Calculated properties

1. α-cristobalite SiO2(101) with 4.9 single silanols per nm², Zn atom (in C6H18SbSi2Zn; bonded to Sb, and to O of the surface) of the adsorbed product of the step O-ZnCl* + Sb(SiMe3)3 → O-Zn(Sb(SiMe3)2)* + SiMe3Cl (earlier: ZnCl2 binds at O-H and loses Cl as HCl), coverage 0.61 per nm²: r2SCAN on r2SCAN+rVV10 geometries (remark: the product may have lower forms; less sure, as electrons probably drifted into a level that the hole pulls down) Bader charge of Zn (with the core hole, counting its charge) 1.19 e, adsorbate's gain of Bader electrons with the core hole (which overstates the charge transfer) 0.15
2. zinc-blende ZnS in F-43m, S on Zn's site, charge +2: r²SCAN Bader charge of Zn (one atom 3.7 Å from the defect's centre) 0.92 e, Bader charge of Zn (mean over 2 atoms 4.0 Å from the defect's centre) 0.95 e, Bader charge of Zn (mean over 2 atoms 4.1 Å from the defect's centre) 0.94 e, Bader charge of S (mean over 2 atoms 4.2 Å from the defect's centre) -0.93 e, Bader charge of Zn (mean over 2 atoms 4.6 Å from the defect's centre) 0.95 e, Bader charge of S (one atom 4.6 Å from the defect's centre) -0.93 e
3. bare NiSi(010), in the setting Pnma, whose b is the shortest axis, Zn atom (bonded to 2 C, and to 2 Ni and Si of the surface) of intact adsorbed ZnEt2, coverage 0.44 per nm²: r2SCAN on r2SCAN+rVV10 geometries (remark: the thin slab distorts; the surface is metastable, as it has a lower form; at best metastable, as a reacted form is lower) Bader charge of Zn (ground state) 0.63 e, Bader charge of Zn (with the core hole, counting its charge) 1.03 e, adsorbate's gain of Bader electrons with the core hole (which overstates the charge transfer) 0.66
4. Zn on Ta's site in amorphous Ta75Si25, mean over sites: r²SCAN (remark: a learned potential made the glass) Bader charge of Zn -0.35 e, Bader volume of Zn 14.1 Å³, magnetic moment of Zn 0 μB, distance from Zn to its nearest atom 2.46 Å
5. hydroxylated rutile SnO2(110) with 4.7 terminal and 4.7 bridging OH per nm², Zn atom (bonded to 5 O and Sn of the surface) of the adsorbed product of the step O-H* + O-ZnEt* → (O)2Zn* + C2H6 (earlier: ZnEt2 binds at O-H and loses Et as C2H6), areal coverage of 0.78 per square nanometer: r2SCAN on r2SCAN+rVV10 geometries (remark: the product may have lower forms) Bader charge of Zn (ground state) 1.36 e, Bader charge of Zn (with the core hole, counting its charge) 1.93 e, adsorbate's gain of Bader electrons with the core hole (which overstates the charge transfer) 0.43